Formula, Space group, System, Theory, Remark, Result
BaV3O8, P2_1/m, "manganese substitutional on vanadium (site 1 of 3), 1 of 12 replaced", PBEsol, doubtful: the cell's symmetry or starting geometry may have kept it from a lower structure, theoretical energy of the lowest unoccupied state relative to the highest occupied state 0.000 eV
Hf2S2SeTe, Pm, -, HSE03, -, theoretical energy of the lowest unoccupied state relative to the highest occupied state 0.125 eV
K3ErV2O8, P-3m1, -, r2SCAN, -, theoretical energy of the lowest unoccupied state relative to the highest occupied state 3.329 eV
BZO, I4/mcm, "vanadium substitutional on zirconium, 1 of 8 replaced", HSE06, -, theoretical energy of the lowest unoccupied state relative to the highest occupied state 3.071 eV; net μ_spin per cell 1 Bohr magnetons; maximum local spin moment 0.850 Bohr magnetons
ε-indium sulphide, -, "bismuth substitutional on sulfur, 1 of 18 replaced", PBEsol, -, theoretical energy of the lowest unoccupied state relative to the highest occupied state 0.000 eV
In2Ga4As5Sb, Pm, "iron substitutional on gallium (site 1 of 4), 1 of 8 replaced", B3LYP, "doubtful: the moment doesn't fit the electron count, so bands are partly filled on this k-mesh", theoretical energy of the lowest unoccupied state relative to the highest occupied state 0.000 eV; net μ_spin per cell 4 Bohr magnetons; maximum local spin moment 3.394 Bohr magnetons
In3Al3P2As4, P3m1, "germanium substitutional on phosphorus (next to 4 Al), 1 of 6 replaced", HSE06, -, theoretical energy of the lowest unoccupied state relative to the highest occupied state 0.000 eV
MoNi3, Pm-3n, -, r2SCAN+rVV10, -, theoretical energy of the lowest unoccupied state relative to the highest occupied state 0.000 eV